Within r2SCAN+rVV10, a freestanding (10-10)-oriented film of wurtzite AlN (P63mc, 6 cation layers thick) (1 Y (on Al) per 92 Å² 3×2 cell, clean faces, dopants in the first cation layer) (remark: not checked against measurements; the k-mesh can miss a band edge) is found to have an ionisation energy (face near the dopants) of 4.89 eV, an ionisation energy (far face) of 5.76 eV, an electron affinity (face near the dopants) of 2.02 eV, an electron affinity (far face) of 2.89 eV and a calculated band gap (counting any surface states) of 2.87 eV.
Within transition-state theory with Eckart tunneling on PW6B95-D3(BJ)//ωB97X-D3(BJ), Pt(CH3)2(CO) + N2O → PtO(CH3)2(CO) + N2 (O transfer, gas phase) (remark: the same calculation in ωB97M-V missed its lab check on rates; a lower saddle may exist; a far lower saddle may exist) is found to have a log10 of the rate constant in cm³ molecule⁻¹ s⁻¹ (100 °C, high-pressure limit) of -33.7, a log10 of the rate constant in cm³ molecule⁻¹ s⁻¹ (200 °C, high-pressure limit) of -29.3, a log10 of the rate constant in cm³ molecule⁻¹ s⁻¹ (300 °C, high-pressure limit) of -26.4 and a log10 of the rate constant in cm³ molecule⁻¹ s⁻¹ (400 °C, high-pressure limit) of -24.3.
Within r2SCAN, H-doped MgZnO2 (Pmc2₁), 6.25% H_O, 2.6×10²¹ cm⁻³ (ordered alloy, periodic array of neutral dopants, site beside 2 Mg and 2 Zn, at the undoped r2SCAN lattice, site symmetry m, no spin-orbit coupling) (remark: the same calculation in HSE06 missed its lab check; another form is close in energy, and other methods may prefer it) is found to have a rise of the absorption edge (undoped host with as many electrons in rigid bands) of 1.588 eV, an optical effective mass (undoped host with as many electrons in rigid bands) of 0.601 m_e and a unscreened plasma energy (undoped host with as many electrons in rigid bands) of 2.46 eV.
Within TASK on r2SCAN geometries, cubic SrTiO3 (Pm-3m) doped with W on 3.7% of the Ti sites (6.2×10²⁰ cm⁻³) (periodic dopants in charge state q = 0, undoped lattice parameters from r2SCAN, w/o SOC) (remark: the same calculation in HSE06 missed its lab check) is found to have a calculated change in the band gap (undoped host with as many electrons in jellium) of 0.120 eV, an optical effective mass (undoped host with as many electrons in jellium) of 0.775 m_e and a unscreened plasma energy (undoped host with as many electrons in jellium) of 1.49 eV.